SiCl2I2 adsorbed on Si-terminated ZrSi2(021) (axes c < a < b) by rev-vdW-DF2 (remark: this method missed its lab check) => binding energy to the surface (negative if bound) -0.77 eV, E_f (vs. HCl(g), SiH4(g), HI(g), H2(g)) -3.64 eV
gaseous Sb(NH2)3, name: triamidoantimony by ωB97X-D3(BJ) => center–ligand internuclear distance R(Sb–N) 2.015 angstrom, minimum bond angle θ(N–Sb–N) 89 °, θ_max(N–Sb–N) 107 °
elementary step CH3CCH* + * → CH3CC* + H* on Mo(110) by harmonic transition-state theory on optB88-vdW//rev-vdW-DF2 (remark: the same calculation in rev-vdW-DF2 missed its lab check on barriers) => log10 of the forward rate constant in s⁻¹ at 200 °C 2.7, log10 of the forward rate constant in s⁻¹ at 300 °C 4.6, log10 of the forward rate constant in s⁻¹ at 400 °C 5.9, log10 of the site-normalized backward rate constant in s⁻¹ at unit coverages, 300 °C 3.4, base-10 logarithm of the reactive sticking coefficient at 300 °C 0.0
wz-Al0.83Sc0.17N with a cation-site In concentration of 2.08%, stress-free, Al39Sc8InN48 SQS supercell, one configuration by HSE06 (remark: not checked against measurements) => cell parameter a 3.187 angstrom, cell length c 5.022 angstrom
clean GaN(10-10) surface, reaction SiH4(g) → SiH3* + H* (dissociative adsorption; SiH3 goes to the N atom and H to the Ga atom) at two bonded surface atoms (bare Ga and bare N), 1.32 nm² supercell by r²SCAN+rVV10 => net Bader charge of the reacting Ga atom at the saddle point 1.61 e, net Bader charge of the reacting N atom at the saddle point -1.67 e, net Bader charge of the reacting Si atom at the saddle point 2.77 e, net Bader charge of the reacting H atom at the saddle point -0.67 e
an interstitial N2 molecule in amorphous In2O3, at a site beside a void where it rests at charge 0 as an N2 molecule, with N bonded to no metal, and N bonded to no metal, Fermi level at the conduction band minimum, against N2 gas by HSE06 (relaxed in HSE06) (remark: a learned potential made the glass; not checked against measurements; without dispersion; one site in one model) => formation energy in charge state 0 1.12 eV
SiGe (F-43m) with a substitutional tin concentration of 1.5×10²¹ cm⁻³ (6.25% of the silicon sublattice), ordered alloy phase, periodic dopants in the neutral charge state, undoped r2SCAN lattice vectors, spin-orbit effects omitted by LAK on r²SCAN geometries (remark: not checked against measurements) => conduction band velocity renormalization v/v_undoped at the nominal Fermi level for one electron per dopant (corrected for Brillouin-zone folding) 1.01, spectral weight of the unfolded conduction band at the hypothetical EF for n = N_dopant 97 %, Sn character of the CB (at EF for 1 e⁻ per dopant) 3.9 %, projected weight of the undoped conduction band on the atom to be replaced, at the level one electron per dopant would reach 3.0 %
polar o-phase (Pca21) HfO2 (111) film with 5 layers of metal ions and vacuum on both sides, bulk P along [001], H2O surface density of 6 per 45 Å² on each of the two faces by r²SCAN+rVV10 (remark: not checked against measurements) => average Bader charge per cation in cation layer 1 from the P+ surface 2.67 e, average Bader charge per cation in cation layer 2 from the P+ surface 2.66 e, average Bader charge per cation in cation layer 3 from the P+ surface 2.66 e, average Bader charge per cation in cation layer 4 from the P+ surface 2.66 e, average Bader charge per cation in cation layer 5 from the P+ surface 2.67 e
OH-terminated amorphous TiO2 (4.1 OH nm⁻²), MoO2Cl2 adsorbed on a full inhibitor layer of acetic acid (bound by AcOH + OH* → C2H3O2* + H2O; 4.1 per nm²), less one molecule per cell,, surface cell area 1.46 nm² by ωB97M-V//r²SCAN+rVV10 (remark: not checked against measurements; one patch of a glass that a learned potential made) => non-dissociative adsorption energy (negative if bound) -0.98 eV
cyclo[CCH(O)CHCHCHCH](ads) on Ir(211) by rev-vdW-DF2 (remark: this method missed its lab check) => formation energy relative to H2O(g), CH4(g) and H2(g) 5.69 eV
4H-SiC(11-20) surface covered with nitrided SiO2, Si atom (bonded to 4 O at 1.58 to 1.61 Å; 2.0 Å into the amorphous SiO2 from the interface) in a stack by HSE06 (remark: one small model of the interface) => IAO-derived net atomic charge q(Si) in the ground state 1.83 e
wz-GaN with a cation-site Sc concentration of 37.5%, stress-free, Ga30Sc18N48 SQS supercell, one configuration, monodomain by r²SCAN+rVV10 (remark: not checked against measurements) => e33 1.85 C/m2, e31 -0.57 C/m2, e15 -0.25 C/m2, effective thin-film piezoelectric coefficient e31,f -1.66 C/m2